According to SevenNet-l3i5 (machine-learned potential), Ag2In (P63/mmc) has a formation enthalpy of -0.01 eV per atom. According to DFT-PBEsol, TiNbSi2 (Fm-3m, no. 225) has a ρ of 5.460 g cm⁻³, an average nearest-neighbor distance of 2.689 Å, a cell length a of 6.211 Å and a mean bond length between the Si site and its 8 nearest neighbours of 2.689 Å. According to r2SCAN+SOC, a two-dimensional (2D) nanosheet of HfTe2I2 (remark: doubtful: it includes the strain energy of another functional's geometry) has a formation enthalpy of -0.84 eV per atom. According to DFT-PBEsol, LaPrCF (R3m) has a DOS(EF) of 2.486 states/eV per atom, an average band velocity magnitude at EF of 0.928 10⁵ m/s, a spin polarisation near the Fermi level of 83.99 % and a largest on-site spin moment of 1.809 μ_B. According to r2SCAN+rVV10, WMoS2Te2 (P-6m2, no. 187) (shear strain of +2.25% between the [11-20] and [0001] directions) has an energy relative to the unstrained structure of 0.576 meV per atom and a shear stress of 0.378 GPa. At the DFT-PBE level, CdZnTe2 (R-3m, no. 166) shows a formation enthalpy of -0.21 eV per atom. At the DFT-PBEsol level, Sr2TiMnO6 (P4/mmm, no. 123) (uniaxial strain ε = +1.2% along [110]) (remark: not the ground state) shows a magnetic moment of 0.30 μB per atom. According to AM05, MAB phase Mo2AlB2 has a DOS within ~0.2 eV of EF of 0.390 states/eV per atom. According to DFT-PBEsol, SnSi2O6 (C2) has an elastic-constant Debye temperature TD of 340.6 K. At the vdW-DF-C09 level, MnFe2Pd4Ni5 (Pmm2) shows a calculated band gap of 0.00 eV. At the DFT-PBEsol level, AgCu3Ni2Sn2 (Pm, no. 6) ((001) biaxial strain, ε = -1%) shows an average volume per atom of 13.9 A^3/atom. According to PET-OMat-S (machine-learned potential), a two-dimensional (2D) nanosheet of SnSe2 (at the lattice parameters of ZrSe2) has a lowest zone-center optical phonon frequency (negative if imaginary) of 105.8 cm^-1. At the DFT-r2SCAN level, ZnSiBi2 (P4/mmm, no. 123) (remark: doubtful) shows an average band velocity magnitude at EF of 10.08 10⁵ m/s. According to PBE+D3(BJ), MgSnO2 (P4mm) (at 6 GPa) has a hole conductivity effective mass (directional harmonic mean) of 0.539 m₀. According to PET-MAD-S 1.6 (machine-learned potential), Ge9C (R3m, no. 160) has a formation enthalpy of 0.27 eV per atom. According to DFT-PBEsol, PbS2O5 (P21/c, no. 14) has a hole conductivity effective mass (directional harmonic mean) of 1.535 m₀.